crystal  symmetry  case  theory  result
RuFeRhGa  F-43m, cubic  (110) slab, 4.2 Å film  DFT-HSE06  electronic DOS in a window of about ±0.2 eV centered on the Fermi energy 0.338 states/eV per atom; spin polarisation of the electronic states near the Fermi level -30.95 %; maximum local spin moment 3.520 Bohr magnetons
Sr3PbCu2O4F4  Amm2, orthorhombic  -  DFT-r2SCAN  electronic DOS in a window of about ±0.4 eV centered on the Fermi energy 0.122 states/eV per atom; formation energy referenced to the I4/mmm phases of Sr2CuO2F2 and Pb2CuO2F2 -5.435 meV atom⁻¹